HSE06+D3(BJ) gives ordered W0.5Mo0.5S2 [P-6m2] (remark: doubtful: it includes the strain energy of another functional's geometry) an enthalpy of formation of -1.01 eV atom⁻¹. PET-OMat-S (machine-learned potential) predicts that TiVB2 [P21/c] has an enthalpy of formation of -0.82 eV atom⁻¹. PET-OMat-S (machine-learned potential) gives RhCu3Ag2 [Amm2] an enthalpy of formation of 0.12 eV atom⁻¹. r²SCAN predicts that In3GaAl2Sb6 [Cm] (Cm configuration, 67% heteroatomic pairs) has an enthalpy of formation of -0.23 eV atom⁻¹. MACE-MPA-0 (machine-learned potential) gives Be6CdHgSe8 [F-43m] an enthalpy of formation of -0.61 eV atom⁻¹. PET-OMAD-S (machine-learned potential) gives TaWSi2C4 [P3m1] an enthalpy of formation of 0.11 eV atom⁻¹. MACE-MPA-0 (machine-learned potential) predicts that MoCd12 [Im-3] has an enthalpy of formation of 0.14 eV atom⁻¹. GGA-PBEsol gives Pb2TaO4 [I4/mmm] an enthalpy of formation of -1.80 eV atom⁻¹.